Computed values

orthorhombic HfN2Ti2 (#71), (100) surface, 7.7 Å thick film | PBEsol | calculated electronic band gap 0.00 eV
hexagonal Ge7Ni12Pt2 (#174), In_Ge (site 1 of 3), 1 of 14 replaced | mBEEF | electronic DOS in a window of about ±0.4 eV centered on the Fermi energy 0.489 states/eV per atom
RuFe2Al3 (P4/mmm) | PBEsol | bulk modulus 191 GPa
orthorhombic AuCoNa2O4 (#38) | PBEsol (remark: not the ground state) | lowest zone-center optical phonon frequency (negative if imaginary) 103.2 cm^-1
rhombohedral Al3LaPt4 (#166), Zn_Al (8-fold site), 1 of 21 replaced | r2SCAN | length of lattice vector a 4.270 Å | c 26.91 Å | average distance from the impurity site to the 8 nearest atoms 2.592 Å | relative change in volume per atom -0.057 %
tetragonal CsNa2RbSe2 (#99), neutral Na_i, 24-atom supercell, referenced to the pure elements | AM05 (remark: doubtful: it includes the strain energy of another functional's geometry) | ΔE_f 1.86 eV
Mg2ZrPt3 (P-3m1), neutral Pt vacancy (next to 5 Mg and 3 Zr), 36-atom cell | HSE06 | electronic DOS in a window of about ±0.4 eV centered on the Fermi energy 0.389 states/eV per atom
ZnSi2O5 (Cmcm), (001) surface, 14.6 Å film | r2SCAN | specific surface energy 0.71 J/m2